Computed values

r²SCAN+U run on Li2UO3 in Cmmm finished: EFG Vzz (Li) = 0.193 ×10²¹ V/m², EFG asymmetry parameter η at the Li site = 0.80, magnitude of the Li quadrupole coupling constant = 0.187 MHz, highest pure quadrupole resonance frequency of lithium = 0.103 MHz
r²SCAN+rVV10 run on C9H5O5Re in P-1, triclinic finished: EFG Vzz (Re) = 9.18 ×10²¹ V/m², EFG asymmetry parameter η at the Re site = 0.46, magnitude of the Re quadrupole coupling constant = 430 MHz, highest pure quadrupole resonance frequency of rhenium = 124 MHz
r²SCAN+rVV10 run on Ca2S in R-3m, rhombohedral finished: EFG Vzz (S) = 0.67 ×10²¹ V/m², EFG asymmetry parameter η at the S site = 0.00, magnitude of the S quadrupole coupling constant = 1.12 MHz, highest pure quadrupole resonance frequency of sulfur = 0.562 MHz
DFT (r2SCAN) run on Al2ScZn in P4/mmm, tetragonal finished: EFG Vzz (Sc) = 0.14 ×10²¹ V/m², EFG asymmetry parameter η at the Sc site = 0.00, magnitude of the Sc quadrupole coupling constant = 0.733 MHz, highest pure quadrupole resonance frequency of scandium = 0.157 MHz, EFG Vzz (Zn) = 2.37 ×10²¹ V/m², EFG asymmetry parameter η at the Zn site = 0.00
r²SCAN+U run on Cd2CuF6 in P4_2/mnm, tetragonal finished: EFG Vzz (Cu) = 30.2 ×10²¹ V/m², EFG asymmetry parameter η at the Cu site = 0.22, magnitude of the Cu quadrupole coupling constant = 161 MHz, highest pure quadrupole resonance frequency of copper = 80.9 MHz, EFG Vzz (Cd) = 6.88 ×10²¹ V/m², EFG asymmetry parameter η at the Cd site = 0.96
r²SCAN+rVV10 run on O7Sb2Te2 in C2/m, monoclinic finished: EFG Vzz (Sb) = -40.1 ×10²¹ V/m², EFG asymmetry parameter η at the Sb site = 0.34, magnitude of the Sb quadrupole coupling constant = 527 MHz, highest pure quadrupole resonance frequency of antimony = 155 MHz, EFG Vzz (Te) = -50.0 ×10²¹ V/m², EFG asymmetry parameter η at the Te site = 0.62
DFT (r2SCAN) run on Ni3Pt4Al2 in C2/m finished: EFG Vzz (Al) = -0.81 ×10²¹ V/m², EFG asymmetry parameter η at the Al site = 0.99, magnitude of the Al quadrupole coupling constant = 2.88 MHz, highest pure quadrupole resonance frequency of aluminum = 0.765 MHz
r²SCAN+rVV10 run on I6Li3Lu in C2, monoclinic finished: EFG Vzz (Lu) = -1.83 ×10²¹ V/m², EFG asymmetry parameter η at the Lu site = 0.03, magnitude of the Lu quadrupole coupling constant = 154 MHz, highest pure quadrupole resonance frequency of lutetium = 33.1 MHz